Calculated properties

yttrium sulfide (Y₂S₃) [Fddd] was studied in HSE12, where its calculated energy gap equals 3.04 eV. In the lab, Y2S3 (monoclinic, P21/m) shows a band gap of 2.58 eV.
Hf₃PdCu₂Zn₃ [P6̄2m] was studied in WC, where its density of states N(E) averaged over approximately EF ± 0.2 eV equals 0.692 states/eV per atom.
Within mBJ, Cs₂BaClI₃ [Immm] is found to have an electron effective mass of 0.92 m_e.
Within SCAN, Cr₃Ge [Pm3̄n] (+1% uniaxial strain parallel to [111]) is found to have a volume per atom of 11.6 Å3/atom.